Relaxed structures from a DFT study of the aqueous cleavage of the Si-O bond of Si(OH)2F-OH by HO2⁻ (keeping its O-O bond); 3 further explicit waters

They can include metastable forms and fragments. Learned potentials proposed many of the starting structures.

The reactants' complex (1 F, 10 H, 8 O and 1 Si atoms, charge -1, singlet), relaxed in B3LYP-D4 in a continuum of water:
20
pbc="F F F"
O -1.416 0.654 -0.911
Si -0.276 1.73 -1.124
O 0.906 1.21 -2.152
F -0.809 3.092 -1.84
O 0.385 2.331 0.258
O -0.789 -1.717 -1.735
O 0.638 -1.545 -1.9
O 0.568 0.238 2.046
O 1.518 -1.895 0.598
O -2.049 -0.073 1.532
H -1.085 -0.789 -1.426
H 0.947 0.227 -2.203
H 0.543 1.664 0.967
H 0.993 -1.702 -0.977
H -0.413 0.062 2.028
H 0.812 0.339 2.979
H 2.486 -1.907 0.647
H 1.239 -1.126 1.155
H -2.336 -0.997 1.479
H -1.861 0.202 0.579

The products' complex (1 F, 10 H, 8 O and 1 Si atoms, charge -1, singlet), relaxed in B3LYP-D4 in a continuum of water:
20
pbc="F F F"
O -0.348 -0.859 1.803
Si -0.707 0.604 1.359
O -1.91 0.811 0.27
F -1.193 1.556 2.579
O -0.018 -2.42 -0.329
O 0.721 1.29 0.782
O 0.508 2.609 0.203
O 1.986 -1.39 2.99
O -1.113 -0.562 -1.963
O 0.271 1.797 -2.341
H -0.111 -1.875 0.509
H -1.782 0.335 -0.585
H 0.937 -2.538 -0.449
H 0.442 2.376 -0.768
H 1.12 -1.168 2.543
H 2.639 -0.831 2.545
H -1.707 -0.944 -2.625
H -0.687 -1.326 -1.488
H -0.176 0.918 -2.283
H 1.129 1.618 -2.754

An intermediate (1 F, 10 H, 8 O and 1 Si atoms, charge -1, singlet), relaxed in B3LYP-D4 in a continuum of water:
20
pbc="F F F"
O 0.424 2.004 -0.286
Si 0.83 1.156 -1.667
O -0.38 0.624 -2.71
F 0.918 2.601 -2.558
O 2.462 0.88 -1.956
O 0.641 -0.499 -0.858
O 1.666 -0.815 0.119
O -2.016 -0.876 2.343
O -1.647 -1.739 -0.2
O 0.309 0.479 2.076
H 0.311 1.484 0.534
H -0.688 -0.28 -2.551
H 2.794 0.111 -1.47
H 1.287 -0.427 0.949
H -2.795 -0.3 2.351
H -1.965 -1.233 1.418
H -1.485 -2.69 -0.29
H -0.785 -1.302 -0.443
H 0.669 0.795 2.917
H -0.551 0.027 2.283
